Computed values

DFT-r2SCAN gives the Al–Si complex (Al_Hf–Si_Hf) in m-HfO2 (charge -1, C1 symmetry, atom: the defect's Si, with 4 O as neighbours) an on-site force constant (stiffest axis, with all other atoms held) of 45.2 eV/Å², an on-site force constant (middle axis, with all other atoms held) of 40.6 eV/Å² and an on-site force constant (softest axis, with all other atoms held) of 28.7 eV/Å². DFT-r2SCAN gives the vacancy–F complex (v_Ga–F_i) in wurtzite GaN (charge -2, Cs symmetry, atom: the defect's F, with 1 N as neighbours) an on-site force constant (stiffest axis, with all other atoms held) of 27.4 eV/Å², an on-site force constant (middle axis, with all other atoms held) of 1.75 eV/Å² and an on-site force constant (softest axis, with all other atoms held) of 1.52 eV/Å². DFT-r2SCAN gives C on O's site next to N on O's site in α-quartz SiO2 (P3221) (charge +1, C1 symmetry, atom: the defect's C, with 1 N and 2 Si as neighbours) an on-site force constant (stiffest axis, with all other atoms held) of 51.9 eV/Å², an on-site force constant (middle axis, with all other atoms held) of 27.8 eV/Å² and an on-site force constant (softest axis, with all other atoms held) of 13.1 eV/Å². DFT-r2SCAN predicts that the B–H complex (B_Si–H_i) in beta-Si3N4 (charge 0, C1 symmetry, atom: the defect's H, with 1 N as neighbours) has an on-site force constant (stiffest axis, with all other atoms held) of 43.2 eV/Å², an on-site force constant (middle axis, with all other atoms held) of 4.82 eV/Å², an on-site force constant (softest axis, with all other atoms held) of 1.00 eV/Å² and a harmonic zero-point energy with H less that with D of 88 meV. DFT-r2SCAN gives the Si–H complex (Si_Al–H_i) in alpha-Al2O3 (R-3c) (charge -1, C3 symmetry, atom: the defect's H, with 1 Si and 1 Al as neighbours) an on-site force constant (stiffest axis, with all other atoms held) of 29.1 eV/Å², an on-site force constant (middle axis, with all other atoms held) of 6.11 eV/Å², an on-site force constant (softest axis, with all other atoms held) of 6.07 eV/Å² and a harmonic zero-point energy with H less that with D of 96 meV. DFT-r2SCAN gives interstitial N next to interstitial O in diamond cubic Si (Fd-3m) (charge +1, Cs symmetry, atom: the defect's O, with 3 Si as neighbours) an on-site force constant (stiffest axis, with all other atoms held) of 28.0 eV/Å², an on-site force constant (middle axis, with all other atoms held) of 13.1 eV/Å² and an on-site force constant (softest axis, with all other atoms held) of 4.61 eV/Å². DFT-r2SCAN predicts that the Ge–O complex (Ge_Si–O_C) in 4H-SiC (P63mc) (4H polytype, charge +2, C3v symmetry, atom: the defect's O, with 3 Si and 1 Ge as neighbours) has an on-site force constant (stiffest axis, with all other atoms held) of 9.93 eV/Å², an on-site force constant (middle axis, with all other atoms held) of 9.75 eV/Å² and an on-site force constant (softest axis, with all other atoms held) of 9.29 eV/Å². DFT-r2SCAN gives the Be–Mg complex (Be_Al–Mg_Al) in wurtzite AlN (charge 0, C1 symmetry, atom: the defect's Be, with 3 N as neighbours) an on-site force constant (stiffest axis, with all other atoms held) of 13.8 eV/Å², an on-site force constant (middle axis, with all other atoms held) of 11.6 eV/Å² and an on-site force constant (softest axis, with all other atoms held) of 6.04 eV/Å². DFT-r2SCAN predicts that the Hf–N complex (Hf_Ga–N_O) in β-Ga2O3 (C2/m) (charge 0, at a 4-fold site of O and a 6-fold site of Ga, C1 symmetry, atom: the defect's N, with 3 Ga and 1 Hf as neighbours) has an on-site force constant (stiffest axis, with all other atoms held) of 31.9 eV/Å², an on-site force constant (middle axis, with all other atoms held) of 19.0 eV/Å² and an on-site force constant (softest axis, with all other atoms held) of 15.2 eV/Å².